Simulation summary

silver at the Σ3 (111)[1-10] symmetric tilt grain boundary in fcc rhodium, Γ = 1/0.75 atoms/nm²
functional: r²SCAN
remark: this method missed its lab check
min E_seg vs. substitutional solute in bulk Rh (E_seg < 0: segregation favored): -0.09 eV

interfacial Ti in the Rh(111)/N-TaN(0001) coincidence interface (N-terminated TaN, WC structure type), 1 solute per 1.00 nm², 16:13 surface unit cell match, twist angle 13.9°, TaN strain 1.5% and 1.5%
functional: r²SCAN
remark: not checked against measurements; an idealized interface, with no sites tried inside the TaN
min E_seg vs. substitutional solute in bulk Rh (E_seg < 0: segregation favored): -1.19 eV

Ni at the coincidence-site-lattice interface Rh(111)/bcc Ta(110), areal solute density 1/0.75 nm⁻², commensurate 6:5 surface cells, θ = 19.5°, ε(Ta) = -0.4%, -2.4%
functional: r²SCAN
remark: not checked against measurements; an idealized interface, with no sites tried inside the Ta
min E_seg vs. substitutional solute in bulk Rh (E_seg < 0: segregation favored): -0.09 eV

Co at the Rh(111)/TiN(001) coincidence interface, 1 solute per 1.00 nm², 16:11 surface unit cell match, twist angle 4.3°, TiN strain 2.4% and -0.8%
functional: r²SCAN
remark: not checked against measurements; an idealized interface, with no sites tried inside the TiN
min E_seg vs. substitutional solute in bulk Rh (E_seg < 0: segregation favored): -0.13 eV

phosphorus segregated at the Rh(111)∥Ti(0001) coincidence interface, substitutional Rh site, distance to interface 3.3 Å, area per solute atom 1.00 nm², surface unit cell ratio 16:13, rotation angle 13.9°, Ti strain 1.6% and 1.6%
functional: r²SCAN
remark: not checked against measurements; an idealized interface, with no sites tried inside the Ti
energy of the segregated solute minus that of the solute on a substitutional site in bulk Rh: -0.26 eV